{"compound": "trigonal NbSi2", "space_group": "P3112", "system": "Mo dopant on a Nb site, 1 of 9 replaced", "method": "r2SCAN", "energy of substitution [eV]": 0.39}
{"compound": "rhombohedral ordered Ge0.1Si0.9", "space_group": "R3m", "system": "Al dopant on a Si site (site 9 of 9), 1 of 36 replaced", "method": "PET-OMat-S (machine-learned potential)", "energy of substitution [eV]": 0.69}
{"compound": "rhombohedral InAlPAs", "space_group": "R3m", "system": "Si dopant on an In site, 1 of 7 replaced", "method": "PET-OMat-S (machine-learned potential)", "energy of substitution [eV]": 0.22}
{"compound": "tetragonal Y2PCl3", "space_group": "P4/mmm", "system": "S dopant on a P site, 1 of 4 replaced", "method": "PBE", "energy of substitution [eV]": -2.05}
{"compound": "TaN", "space_group": "P-62m", "system": "C substituting for N, 1 in 18", "method": "PBE", "remark": "doubtful: it includes the strain energy of another functional's geometry", "energy of substitution [eV]": 1.37}
{"compound": "rhombohedral PbCdTe2", "space_group": "R-3m", "system": "Bi dopant on a Pb site, 1 of 7 replaced", "method": "PBE", "remark": "doubtful", "energy of substitution [eV]": 0.38}
{"compound": "Ge5Si", "space_group": "R3", "system": "As substituting for Si (site 2 of 2), 1 in 4", "method": "r2SCAN", "remark": "doubtful: it includes the strain energy of another functional's geometry", "energy of substitution [eV]": 0.39}
{"compound": "trigonal TaWS2Se2", "space_group": "P3m1", "system": "Br dopant on a Se site (next to 3 W), 1 of 8 replaced", "method": "rVV10", "remark": "doubtful: the cell isn't fully relaxed", "energy of substitution [eV]": 0.67}
{"compound": "orthorhombic LiHS", "space_group": "Ama2", "system": "Zn dopant on a Li site, 1 of 16 replaced", "method": "PET-OMat-S (machine-learned potential)", "energy of substitution [eV]": 1.69}
{"compound": "CsMn2P2", "space_group": "I4/mmm", "system": "K substituting for Cs, 1 in 5", "method": "r2SCAN", "remark": "doubtful: it includes the strain energy of another functional's geometry", "energy of substitution [eV]": 0.18}
{"compound": "Ba3Ac", "space_group": "P63/mmc", "system": "Sr substituting for Ba, 1 in 18", "method": "r2SCAN", "energy of substitution [eV]": -0.03}
{"compound": "InAlSbAs", "space_group": "P3m1", "system": "Cd substituting for In (next to 3 As and 1 Sb), 1 in 9", "method": "r2SCAN", "remark": "doubtful", "energy of substitution [eV]": 0.26}
{"compound": "cubic Ba2ZrSnO6", "space_group": "Fm-3m", "system": "Sb dopant on a Sn site, 1 of 4 replaced", "method": "vdW-DF-C09", "remark": "doubtful: it includes the strain energy of another functional's geometry", "energy of substitution [eV]": 2.09}
{"compound": "orthorhombic In2GaAlSb4", "space_group": "Pmm2", "system": "Pb dopant on an In site, 1 of 8 replaced", "method": "PET-MAD-S 1.6 (machine-learned potential)", "energy of substitution [eV]": 0.84}
{"compound": "tetragonal KNaLi2Se2", "space_group": "P4mm", "system": "Sb dopant on a Se site (site 1 of 2), 1 of 8 replaced", "method": "PBE", "energy of substitution [eV]": 3.07}
{"compound": "HfZr2CN2", "space_group": "P3m1", "system": "P substituting for N (next to 3 Hf and 3 Zr), 1 in 8", "method": "SCAN", "remark": "doubtful: it includes the strain energy of another functional's geometry", "energy of substitution [eV]": 3.13}
{"compound": "hexagonal WMoS2Se2", "space_group": "P-6m2", "system": "Sb dopant on a W site, 1 of 4 replaced", "method": "r2SCAN+rVV10", "remark": "doubtful: it includes the strain energy of another functional's geometry", "energy of substitution [eV]": 4.84}
{"compound": "monoclinic CuInO2", "space_group": "C2/m", "system": "Zn dopant on a Cu site, +0.75% biaxial strain in the (11-20) plane, 1/9 doping", "method": "LDA", "remark": "doubtful: it includes the strain energy of another functional's geometry", "energy of substitution [eV]": -0.34}
{"compound": "hexagonal Sc6CdIn", "space_group": "P-6m2", "system": "Zn dopant on an In site, 1 of 6 replaced", "method": "SevenNet-0 (machine-learned potential)", "energy of substitution [eV]": 0.78}
{"compound": "InGa3Se2S2", "space_group": "P3m1", "system": "P substituting for Se (site 1 of 2), 1 in 8", "method": "PBE+D3(BJ)", "energy of substitution [eV]": 1.43}
{"compound": "trigonal ordered Sn0.5Si0.5C", "space_group": "P3m1", "system": "Al dopant on a Si site (site 1 of 3), 1 of 9 replaced", "method": "MACE-MPA-0 (machine-learned potential)", "energy of substitution [eV]": -0.14}
{"compound": "cubic Zn3P2", "space_group": "Ia-3", "system": "Sn dopant on a P site (site 1 of 2), 1 of 16 replaced", "method": "PBEsol", "energy of substitution [eV]": 1.56}
{"compound": "GeSi5", "space_group": "C2/m", "system": "Bi substituting for Ge, 1 in 6", "method": "SCAN", "remark": "doubtful: it includes the strain energy of another functional's geometry", "energy of substitution [eV]": 1.68}
{"compound": "trigonal TiV3Al2C2", "space_group": "P3m1", "system": "Cd dopant on an Al site (next to 6 Al and 6 V), 1 of 8 replaced", "method": "AM05", "remark": "doubtful: it includes the strain energy of another functional's geometry", "energy of substitution [eV]": 0.99}
{"compound": "InAl5N6", "space_group": "P31m", "system": "Zn substituting for Al (site 1 of 2), 1 in 15", "method": "r2SCAN", "energy of substitution [eV]": 4.68}
{"compound": "TiAl", "space_group": "P-3m1", "system": "Nb substituting for Ti, 1 in 18", "method": "PBE", "energy of substitution [eV]": 0.35}
{"compound": "trigonal Ga3P2Sb", "space_group": "P3m1", "system": "S dopant on a P site (site 4 of 4), 1 of 12 replaced", "method": "PET-MAD-S 1.6 (machine-learned potential)", "energy of substitution [eV]": 0.09}
{"compound": "trigonal ScInAlN3", "space_group": "P-3m1", "system": "O dopant on a N site (next to 6 In), 1 of 24 replaced", "method": "r2SCAN", "energy of substitution [eV]": -2.33}
{"compound": "orthorhombic NaCdSb", "space_group": "Pnma", "system": "Cu dopant on a Cd site, 1 of 8 replaced", "method": "MACE-MPA-0+D3(BJ) (machine-learned potential)", "energy of substitution [eV]": 0.51}
{"compound": "Heusler ScCu2In", "system": "Pb dopant on an In site, 1 of 8 replaced", "method": "PET-MAD-S 1.6 (machine-learned potential)", "energy of substitution [eV]": 0.56}
{"compound": "SnSi2", "space_group": "P3m1", "system": "Mg substituting for Si (site 6 of 8), 1 in 32", "method": "PET-OMat-S (machine-learned potential)", "energy of substitution [eV]": 1.04}
{"compound": "trigonal ordered Ge0.375Si0.625", "space_group": "P3m1", "system": "Al dopant on a Ge site (site 3 of 3), 1 of 12 replaced", "method": "MS2", "remark": "doubtful: it includes the strain energy of another functional's geometry", "energy of substitution [eV]": 0.59}